According to r2SCAN meta-GGA, Nb2P4O15 [P2_1, No. 4] (remark: signs depend on the cell's orientation) has a piezoelectric stress coefficient (e14) of 0.02 C/m², a piezoelectric stress coefficient (e16) of -0.01 C/m², a piezoelectric stress coefficient (e21) of 0.01 C/m², a piezoelectric stress coefficient (e22) of 0.08 C/m², a piezoelectric stress coefficient (e23) of 0.03 C/m² and a piezoelectric stress coefficient (e25) of -0.01 C/m². According to r2SCAN meta-GGA, Ba8Bi4O17 [P1, No. 1] (remark: signs depend on the cell's orientation) has a piezoelectric stress coefficient (e31) of 0.09 C/m², a piezoelectric stress coefficient (e32) of -0.13 C/m², a piezoelectric stress coefficient (e33) of 0.44 C/m², a piezoelectric stress coefficient (e34) of -0.05 C/m², a piezoelectric stress coefficient (e35) of -0.08 C/m² and a piezoelectric stress coefficient (e36) of -0.14 C/m². According to r2SCAN+rVV10 and r2SCAN, BaV2F12 [C2, No. 5] (remark: signs depend on the cell's orientation) has a piezoelectric stress coefficient (e14) of 0.02 C/m², a piezoelectric stress coefficient (e16) of 0.01 C/m², a piezoelectric stress coefficient (e21) of 0.01 C/m², a piezoelectric stress coefficient (e22) of 0.03 C/m², a piezoelectric stress coefficient (e23) of 0.01 C/m² and a piezoelectric stress coefficient (e25) of -0.03 C/m². According to r2SCAN+U and HSE06, VOF2 [P1] (remark: signs depend on the cell's orientation) has a piezoelectric stress coefficient (e31) of 0.02 C/m², a piezoelectric stress coefficient (e32) of -0.10 C/m², a piezoelectric stress coefficient (e33) of -0.07 C/m², a piezoelectric stress coefficient (e34) of 0.12 C/m², a piezoelectric stress coefficient (e35) of 0.51 C/m² and a piezoelectric stress coefficient (e36) of 0.43 C/m². According to r2SCAN meta-GGA, Cu2Al2Se3S [C2, No. 5] (remark: signs depend on the cell's orientation) has a piezoelectric stress coefficient (e34) of 0.08 C/m² and a piezoelectric stress coefficient (e36) of 0.04 C/m². At the r2SCAN+rVV10 and r2SCAN level, In2Se3 [Cc, No. 9] (remark: signs depend on the cell's orientation) shows a piezoelectric stress coefficient (e11) of -0.23 C/m², a piezoelectric stress coefficient (e12) of 0.20 C/m², a piezoelectric stress coefficient (e13) of 0.01 C/m², a piezoelectric stress coefficient (e15) of -0.16 C/m², a piezoelectric stress coefficient (e24) of -0.03 C/m² and a piezoelectric stress coefficient (e26) of 0.16 C/m². At the r2SCAN meta-GGA level, TiMnCoGe [F-43m, No. 216] (remark: signs depend on the cell's orientation) shows a piezoelectric stress coefficient (e14) of -0.69 C/m². According to r2SCAN+rVV10 and r2SCAN, Sr2CaP2 [Cmc2_1, No. 36] (remark: signs depend on the cell's orientation) has a piezoelectric stress coefficient (e15) of 0.26 C/m², a piezoelectric stress coefficient (e24) of -0.07 C/m², a piezoelectric stress coefficient (e31) of 0.23 C/m², a piezoelectric stress coefficient (e32) of -0.13 C/m² and a piezoelectric stress coefficient (e33) of 0.10 C/m². According to r2SCAN meta-GGA, Ba3B6O11(OH)2 [Pc, No. 7] (remark: signs depend on the cell's orientation) has a piezoelectric stress coefficient (e31) of 0.14 C/m², a piezoelectric stress coefficient (e32) of 0.16 C/m², a piezoelectric stress coefficient (e33) of 0.07 C/m² and a piezoelectric stress coefficient (e35) of -0.01 C/m². According to r2SCAN+U and HSE06, NiRhTaO6 [P4_2nm, No. 102] (remark: signs depend on the cell's orientation) has a piezoelectric stress coefficient (e15) of 0.07 C/m², a piezoelectric stress coefficient (e31) of 1.27 C/m² and a piezoelectric stress coefficient (e33) of -0.60 C/m². According to r2SCAN meta-GGA, Sr3Ga3Ge2SbO14 [P321, No. 150] (remark: signs depend on the cell's orientation) has a piezoelectric stress coefficient (e11) of -0.38 C/m² and a piezoelectric stress coefficient (e14) of 0.03 C/m². According to r2SCAN meta-GGA, Sr7CaPt2O12 [R32, No. 155] (remark: signs depend on the cell's orientation) has a piezoelectric stress coefficient (e11) of 0.03 C/m² and a piezoelectric stress coefficient (e14) of 0.01 C/m².